DFT results

monoclinic AgOF (C2/m)
functional: hybrid DFT (HSE06)
remark: doubtful: it includes the strain energy of another functional's geometry
formation energy from the elements: -0.4 eV per atom

tetragonal In4BiSe3 (I4/mmm)
functional: PET-MAD-S 1.6 (machine-learned potential)
lowest zone-center optical phonon frequency (negative if imaginary): -26.59 cm^-1